Relaxed structures from a DFT study of N on As's site at the Ga core of the perfect 60° dislocation in GaAs (F-43m)

They can include metastable forms and reference structures, such as a clean host or a free molecule. Learned potentials proposed many of the starting structures, and made any amorphous part.

The defect in the dipole's cell (As287Ga288N, charge -2), relaxed in r2SCAN:
576
Lattice="18.9511 -19.7375 -0.8986 22.6495 19.7375 0.508 0 0 16.0337" pbc="T T T"
As 24.776 -0.431 -0.214
Ga 27.023 0.419 -0.228
As 23.018 -3.708 0.012
Ga 18.337 -2.883 -0.001
Ga 25.322 -2.852 0.012
Ga 23.179 -6.167 0.141
As 16.1 -3.759 0.086
As 20.631 -16.861 0.209
Ga 23.012 -16.024 0.206
As 23.184 -13.555 0.236
As 25.608 -10.265 0.23
Ga 20.92 -9.453 0.222
As 20.872 -6.994 0.163
As 27.966 -6.898 0.203
Ga 16.26 -6.203 0.224
As 30.36 -3.393 0.171
Ga 16.084 -16.049 0.267
As 16.262 -13.592 0.328
Ga 25.55 -12.757 0.252
Ga 18.564 -12.748 0.266
As 18.616 -10.291 0.267
Ga 27.955 -9.416 0.27
Ga 30.306 -5.943 0.267
Ga 14.044 -9.502 0.387
As 14.004 -7.073 0.39
Ga 11.648 -3.014 0.416
As 11.141 -0.639 0.385
As 11.759 -10.322 0.513
Ga 32.922 -2.699 0.461
Ga 9.476 -6.366 0.624
As 33.534 -0.307 0.648
As 7.163 -7.039 0.73
As 9.474 -3.982 0.745
As 40.427 -0.438 0.657
Ga 35.901 0.41 0.664
As 36.432 2.848 0.84
Ga 5.171 -2.855 0.876
Ga 1.192 0.437 1.045
Ga 34.393 6.996 0.961
As 5.709 -0.437 1.072
Ga 8.135 0.333 1.068
Ga 30.176 1.328 1.114
As 8.82 2.748 1.139
Ga 31.788 3.928 1.083
As 32.067 6.326 1.066
Ga 29.812 10.29 1.174
N 29.88 3.358 1.257
Ga 11.36 3.457 1.267
As 11.317 6.01 1.252
Ga 13.656 6.932 1.329
Ga 27.566 7.114 1.282
As 13.661 9.453 1.274
As 27.516 9.525 1.284
Ga 16.009 10.277 1.348
As 16.068 12.762 1.346
Ga 25.336 13.585 1.345
Ga 25.464 3.718 1.44
As 18.414 6.151 1.414
As 25.328 6.178 1.373
Ga 20.724 6.977 1.414
As 20.677 9.44 1.38
Ga 22.983 10.277 1.359
As 23.032 12.735 1.381
Ga 18.429 13.559 1.391
As 18.624 16.021 1.448
As 25.506 16.039 1.419
As 14.45 -0.541 1.548
As 16.263 2.837 1.469
As 23.218 2.859 1.531
Ga 18.571 3.685 1.502
Ga 20.996 16.861 1.46
Ga 16.681 0.387 1.673
As 21.353 -0.441 1.765
As 28.334 -0.194 1.799
Ga 23.609 0.417 1.755
As 19.521 -3.717 2.026
Ga 21.798 -2.88 1.986
As 26.642 -3.59 2.051
Ga 14.936 -2.929 2.073
Ga 28.982 -2.615 2.079
Ga 19.513 -16.027 2.222
Ga 22.031 -12.729 2.24
As 22.094 -10.261 2.228
Ga 24.427 -9.433 2.223
As 17.418 -7.017 2.228
As 24.404 -6.954 2.158
Ga 19.696 -6.172 2.159
Ga 26.732 -6.08 2.178
As 17.177 -16.888 2.256
As 19.701 -13.566 2.262
Ga 15.157 -12.738 2.34
As 29.12 -10.306 2.292
Ga 17.472 -9.464 2.275
As 31.479 -6.869 2.298
As 15.189 -10.301 2.374
Ga 12.87 -6.266 2.412
Ga 33.86 -6.104 2.444
As 12.753 -3.851 2.399
Ga 10.637 -9.524 2.54
As 34.014 -3.629 2.489
Ga 32.224 0.786 2.491
As 10.615 -7.123 2.599
Ga 36.445 -2.86 2.557
As 36.962 -0.432 2.669
Ga 39.336 0.412 2.671
Ga 6.076 -6.204 2.76
Ga 8.464 -3.091 2.792
Ga 35.351 3.787 2.818
As 6.162 -3.772 2.856
As 33.056 3.08 2.949
Ga 28.943 3.847 2.914
As 35.516 6.207 2.94
As 2.272 -0.417 3.043
As 9.053 -0.723 3.095
Ga 4.647 0.437 3.075
As 5.197 2.867 3.107
Ga 7.648 3.625 3.138
Ga 30.979 7.133 3.094
As 7.758 6.118 3.162
As 28.732 6.266 3.22
Ga 10.139 6.902 3.234
As 30.962 9.532 3.157
As 12.673 2.71 3.312
Ga 12.491 10.339 3.255
Ga 26.396 10.313 3.304
As 26.427 12.748 3.34
Ga 13.151 0.237 3.432
As 26.713 2.945 3.396
Ga 14.998 3.64 3.43
As 14.885 6.127 3.359
As 21.892 6.157 3.427
Ga 17.217 6.966 3.405
Ga 24.176 6.998 3.37
As 17.186 9.443 3.362
As 24.118 9.451 3.358
Ga 19.518 10.261 3.384
As 19.578 12.727 3.394
Ga 21.907 13.56 3.395
Ga 24.435 16.885 3.44
As 19.778 2.858 3.537
Ga 22.057 3.7 3.516
As 22.102 16.019 3.454
As 17.898 -0.445 3.729
Ga 20.16 0.409 3.728
Ga 27.053 0.517 3.707
As 24.827 -0.409 3.796
As 23.029 -3.697 4.018
Ga 18.339 -2.88 4.009
Ga 25.337 -2.841 4.011
Ga 23.185 -6.16 4.145
As 16.102 -3.754 4.096
As 20.631 -16.861 4.216
Ga 23.012 -16.024 4.214
As 23.183 -13.555 4.244
As 25.608 -10.265 4.237
Ga 20.921 -9.45 4.229
As 20.877 -6.988 4.17
As 27.962 -6.899 4.205
Ga 16.266 -6.196 4.233
As 30.338 -3.4 4.164
Ga 16.054 -16.048 4.256
As 16.253 -13.59 4.33
Ga 25.549 -12.757 4.259
Ga 18.559 -12.747 4.271
As 18.616 -10.288 4.273
Ga 27.954 -9.418 4.274
Ga 30.302 -5.952 4.263
Ga 14.062 -9.485 4.396
As 14.011 -7.06 4.399
Ga 11.648 -3.018 4.425
As 11.143 -0.642 4.395
As 11.78 -10.291 4.523
Ga 32.861 -2.668 4.461
As 33.332 -0.218 4.537
Ga 9.476 -6.372 4.632
Ga 35.788 0.449 4.625
As 7.163 -7.049 4.74
As 40.427 -0.44 4.66
As 9.474 -3.987 4.753
As 36.377 2.871 4.807
Ga 5.173 -2.856 4.886
Ga 32.123 3.959 5.02
Ga 34.427 7.037 4.971
As 5.713 -0.438 5.08
Ga 8.137 0.333 5.076
Ga 1.193 0.437 5.052
As 8.821 2.748 5.148
As 29.883 3.123 5.095
As 32.118 6.356 5.072
Ga 29.815 10.28 5.185
Ga 11.362 3.458 5.277
As 11.317 6.01 5.26
Ga 13.657 6.932 5.338
Ga 27.589 7.034 5.25
As 13.661 9.454 5.281
As 27.535 9.467 5.273
Ga 25.527 3.742 5.402
As 18.416 6.15 5.425
As 25.328 6.184 5.374
Ga 20.726 6.977 5.425
As 20.677 9.439 5.391
Ga 16.009 10.277 5.356
Ga 22.984 10.273 5.37
As 23.034 12.731 5.391
As 16.07 12.762 5.351
Ga 18.431 13.558 5.4
Ga 25.336 13.586 5.361
As 25.508 16.039 5.43
As 16.263 2.837 5.481
As 23.268 2.868 5.516
Ga 18.571 3.684 5.516
As 18.625 16.02 5.452
Ga 20.996 16.859 5.467
As 14.449 -0.541 5.56
Ga 16.68 0.387 5.686
As 21.371 -0.434 5.771
As 28.269 -0.348 5.776
Ga 23.632 0.424 5.756
As 19.528 -3.712 6.034
Ga 21.807 -2.876 5.994
Ga 30.26 0.929 6.028
As 26.614 -3.644 6.064
Ga 14.935 -2.929 6.082
Ga 28.963 -2.747 6.111
As 17.155 -16.882 6.249
Ga 19.5 -16.027 6.22
Ga 22.026 -12.733 6.247
As 22.088 -10.267 6.236
Ga 24.42 -9.445 6.231
As 17.422 -7.014 6.237
As 24.392 -6.97 6.166
Ga 19.7 -6.168 6.167
Ga 26.721 -6.121 6.188
As 19.694 -13.567 6.268
As 29.12 -10.305 6.298
Ga 17.477 -9.462 6.284
As 31.478 -6.868 6.3
Ga 15.164 -12.737 6.353
As 15.194 -10.299 6.385
Ga 12.87 -6.267 6.422
Ga 33.857 -6.095 6.438
As 12.753 -3.852 6.409
As 34.012 -3.607 6.464
Ga 10.637 -9.525 6.553
As 10.614 -7.125 6.61
Ga 36.444 -2.847 6.552
As 36.916 -0.41 6.622
Ga 39.312 0.419 6.651
Ga 32.556 0.718 6.719
Ga 6.077 -6.211 6.769
Ga 8.464 -3.095 6.8
As 6.162 -3.778 6.865
Ga 35.425 3.779 6.863
As 2.278 -0.417 7.046
As 33.14 3.079 7.003
As 35.525 6.206 6.954
As 9.051 -0.726 7.103
Ga 4.651 0.438 7.081
As 5.196 2.868 7.114
Ga 7.647 3.626 7.146
Ga 31.002 7.106 7.109
Ga 28.786 3.887 7.184
As 7.758 6.119 7.169
Ga 10.139 6.902 7.241
As 30.965 9.512 7.166
As 12.675 2.71 7.322
As 28.726 6.297 7.259
Ga 12.491 10.339 7.261
Ga 26.413 10.278 7.299
As 26.435 12.722 7.341
Ga 13.148 0.237 7.441
Ga 15 3.64 7.441
As 14.885 6.126 7.367
As 21.902 6.153 7.434
Ga 17.218 6.964 7.413
Ga 24.185 6.992 7.388
As 17.188 9.44 7.368
As 24.125 9.444 7.367
Ga 19.519 10.259 7.394
As 19.579 12.724 7.401
Ga 21.908 13.558 7.403
Ga 24.437 16.886 7.448
As 19.801 2.859 7.54
As 26.617 2.906 7.451
Ga 22.09 3.696 7.514
As 22.104 16.017 7.46
As 17.909 -0.441 7.737
Ga 20.174 0.41 7.737
Ga 27.069 0.488 7.748
As 24.838 -0.431 7.802
As 23.025 -3.705 8.029
Ga 18.343 -2.878 8.017
Ga 25.336 -2.866 8.032
As 16.105 -3.752 8.104
As 20.618 -16.857 8.22
Ga 23.004 -16.024 8.219
As 25.605 -10.269 8.246
Ga 20.922 -9.452 8.239
As 20.875 -6.99 8.18
As 27.961 -6.911 8.218
Ga 16.267 -6.195 8.241
Ga 23.183 -6.167 8.156
As 30.346 -3.426 8.192
Ga 16.09 -16.044 8.282
As 16.261 -13.586 8.344
As 23.18 -13.556 8.251
Ga 25.547 -12.76 8.267
Ga 18.564 -12.745 8.282
As 18.618 -10.288 8.284
Ga 27.954 -9.427 8.284
Ga 30.307 -5.975 8.279
Ga 14.063 -9.486 8.406
As 14.012 -7.061 8.408
Ga 11.647 -3.019 8.434
As 11.14 -0.643 8.404
As 11.781 -10.296 8.534
Ga 32.896 -2.731 8.48
Ga 9.475 -6.373 8.642
As 40.424 -0.433 8.64
As 7.164 -7.057 8.749
As 33.51 -0.312 8.682
Ga 35.913 0.438 8.674
As 9.473 -3.988 8.763
Ga 5.172 -2.856 8.892
As 36.43 2.868 8.854
Ga 1.19 0.441 9.045
Ga 34.433 7.031 8.986
As 5.71 -0.438 9.087
Ga 8.134 0.332 9.085
Ga 32.118 3.949 9.059
As 32.124 6.345 9.096
As 8.82 2.747 9.155
As 29.879 3.117 9.244
Ga 29.819 10.269 9.196
Ga 11.36 3.458 9.284
As 11.316 6.01 9.267
Ga 13.656 6.932 9.345
Ga 27.587 7.038 9.299
As 13.66 9.454 9.288
As 27.534 9.468 9.296
As 16.068 12.763 9.346
As 18.421 6.149 9.432
As 25.331 6.17 9.394
Ga 20.732 6.972 9.434
As 20.682 9.435 9.398
Ga 16.008 10.277 9.357
Ga 22.989 10.269 9.379
As 23.036 12.728 9.398
Ga 18.429 13.562 9.401
Ga 25.341 13.573 9.362
As 18.626 16.026 9.446
As 25.51 16.03 9.434
As 16.276 2.84 9.488
As 23.247 2.854 9.549
Ga 18.591 3.684 9.524
Ga 25.494 3.723 9.474
Ga 20.998 16.865 9.468
As 14.449 -0.539 9.566
Ga 16.68 0.388 9.691
As 21.385 -0.438 9.78
As 28.285 -0.36 9.816
Ga 23.654 0.412 9.778
As 19.526 -3.714 10.043
Ga 21.805 -2.88 10.006
As 26.615 -3.652 10.082
Ga 14.936 -2.928 10.09
Ga 28.968 -2.762 10.135
Ga 30.298 0.883 10.066
Ga 19.508 -16.026 10.24
As 22.088 -10.268 10.246
Ga 24.42 -9.448 10.241
As 17.42 -7.015 10.245
As 24.391 -6.973 10.177
Ga 19.699 -6.17 10.176
Ga 26.72 -6.128 10.201
As 17.17 -16.881 10.28
As 19.697 -13.567 10.28
Ga 22.028 -12.734 10.257
As 29.119 -10.31 10.309
Ga 17.476 -9.464 10.294
As 31.479 -6.88 10.317
Ga 15.163 -12.739 10.367
As 15.193 -10.301 10.395
Ga 12.87 -6.268 10.431
Ga 33.864 -6.127 10.448
As 12.753 -3.853 10.417
As 34.036 -3.653 10.481
Ga 10.636 -9.529 10.563
As 10.614 -7.127 10.618
Ga 36.468 -2.864 10.563
As 37.015 -0.436 10.648
Ga 39.372 0.416 10.663
Ga 6.075 -6.208 10.774
Ga 8.462 -3.094 10.809
Ga 32.599 0.708 10.757
As 6.16 -3.775 10.871
Ga 35.423 3.774 10.893
As 2.267 -0.414 11.047
As 33.137 3.075 11.043
As 35.524 6.201 10.972
As 9.05 -0.725 11.112
Ga 4.643 0.438 11.086
As 5.193 2.867 11.119
Ga 31 7.094 11.138
Ga 7.645 3.624 11.152
As 7.756 6.117 11.177
Ga 10.138 6.899 11.25
As 30.966 9.502 11.177
As 12.675 2.711 11.327
As 28.731 6.271 11.298
Ga 12.49 10.331 11.272
Ga 26.409 10.282 11.318
Ga 13.149 0.238 11.448
Ga 15 3.641 11.444
Ga 28.817 3.852 11.392
As 14.885 6.128 11.374
As 21.902 6.15 11.447
Ga 17.218 6.967 11.418
Ga 24.187 6.986 11.406
As 17.186 9.444 11.373
As 24.125 9.44 11.378
Ga 19.518 10.262 11.397
As 19.576 12.729 11.404
As 26.433 12.726 11.353
Ga 21.906 13.562 11.407
Ga 24.435 16.887 11.449
As 26.631 2.89 11.498
As 22.101 16.022 11.463
As 19.806 2.859 11.56
Ga 22.098 3.693 11.553
As 17.904 -0.443 11.739
Ga 20.168 0.408 11.738
As 24.863 -0.428 11.824
Ga 27.113 0.474 11.825
As 23.024 -3.705 12.039
Ga 18.34 -2.879 12.025
Ga 25.335 -2.866 12.049
As 16.103 -3.754 12.112
As 20.632 -16.861 12.231
Ga 23.012 -16.025 12.229
Ga 20.92 -9.453 12.249
As 20.873 -6.992 12.189
As 27.962 -6.91 12.231
Ga 16.266 -6.197 12.25
Ga 23.182 -6.168 12.167
As 30.355 -3.424 12.208
Ga 16.07 -16.048 12.306
As 23.183 -13.557 12.26
Ga 25.549 -12.76 12.276
Ga 18.562 -12.748 12.293
As 18.616 -10.29 12.294
As 25.606 -10.27 12.255
Ga 27.954 -9.426 12.295
Ga 30.308 -5.969 12.291
As 16.259 -13.591 12.356
Ga 14.06 -9.489 12.415
As 14.01 -7.063 12.417
Ga 11.647 -3.017 12.441
As 11.14 -0.641 12.411
As 11.778 -10.3 12.543
Ga 32.917 -2.752 12.479
Ga 9.474 -6.371 12.649
As 33.617 -0.368 12.641
As 40.437 -0.438 12.669
Ga 35.97 0.425 12.667
As 7.161 -7.048 12.753
As 9.473 -3.986 12.77
Ga 5.169 -2.854 12.9
As 36.403 2.865 12.893
Ga 34.418 7.025 13.001
As 5.705 -0.435 13.094
Ga 8.132 0.334 13.092
Ga 1.199 0.437 13.063
Ga 32.092 3.913 13.12
As 32.116 6.323 13.119
As 8.819 2.749 13.163
Ga 29.812 10.28 13.196
Ga 11.36 3.458 13.292
As 11.316 6.01 13.277
Ga 27.586 7.033 13.323
As 13.66 9.453 13.3
As 27.533 9.466 13.31
As 18.416 6.151 13.439
As 25.333 6.164 13.411
Ga 13.656 6.932 13.354
Ga 20.727 6.977 13.441
As 20.676 9.44 13.404
Ga 16.01 10.273 13.369
Ga 22.983 10.275 13.383
As 23.032 12.734 13.404
As 16.07 12.756 13.364
Ga 18.431 13.556 13.412
Ga 25.335 13.587 13.366
As 25.504 16.041 13.441
As 16.264 2.838 13.493
As 29.878 3.087 13.457
Ga 18.573 3.684 13.527
Ga 25.561 3.718 13.541
As 18.633 16.018 13.465
Ga 21.003 16.862 13.48
As 14.45 -0.54 13.573
As 23.288 2.864 13.58
Ga 16.681 0.387 13.697
As 21.366 -0.438 13.777
Ga 23.627 0.415 13.772
As 28.326 -0.329 13.877
Ga 21.801 -2.88 14.013
As 19.523 -3.716 14.05
As 26.615 -3.647 14.091
Ga 14.935 -2.928 14.098
Ga 28.96 -2.718 14.134
Ga 19.515 -16.029 14.245
Ga 24.419 -9.447 14.249
As 24.389 -6.975 14.186
Ga 19.696 -6.172 14.185
Ga 26.715 -6.119 14.21
As 17.181 -16.888 14.284
As 19.7 -13.569 14.288
Ga 22.029 -12.734 14.266
As 22.088 -10.269 14.254
As 29.12 -10.306 14.319
Ga 17.471 -9.467 14.304
As 17.417 -7.019 14.254
As 31.479 -6.871 14.331
Ga 15.155 -12.747 14.376
As 15.187 -10.308 14.404
Ga 12.871 -6.264 14.439
As 12.753 -3.85 14.425
Ga 33.864 -6.119 14.464
As 34.034 -3.646 14.504
Ga 10.636 -9.52 14.568
As 10.615 -7.12 14.626
Ga 36.463 -2.862 14.575
Ga 32.598 0.608 14.629
Ga 30.25 0.923 14.635
As 36.997 -0.436 14.683
Ga 39.358 0.41 14.687
Ga 6.075 -6.204 14.781
Ga 8.463 -3.091 14.816
As 6.16 -3.771 14.879
Ga 35.345 3.76 14.936
As 35.516 6.186 14.977
As 9.05 -0.723 15.119
As 2.27 -0.415 15.067
Ga 4.646 0.438 15.099
As 5.197 2.867 15.131
As 33.062 3.021 15.115
Ga 30.969 7.136 15.127
Ga 7.647 3.625 15.163
As 7.758 6.119 15.187
As 30.962 9.535 15.179
As 12.673 2.711 15.336
As 28.715 6.301 15.34
Ga 10.139 6.902 15.26
Ga 12.49 10.338 15.283
Ga 26.399 10.304 15.314
As 14.884 6.127 15.383
Ga 17.216 6.967 15.428
Ga 24.18 6.997 15.41
As 17.186 9.443 15.386
As 24.119 9.45 15.382
Ga 19.517 10.262 15.408
As 19.576 12.728 15.418
As 26.428 12.743 15.355
Ga 21.906 13.562 15.418
Ga 13.15 0.239 15.456
Ga 14.998 3.64 15.453
Ga 22.064 3.696 15.539
As 21.895 6.155 15.451
As 22.1 16.021 15.479
Ga 24.434 16.888 15.463
As 19.782 2.857 15.557
As 26.726 2.89 15.564
Ga 28.943 3.889 15.612
As 17.902 -0.446 15.749
Ga 20.166 0.407 15.745
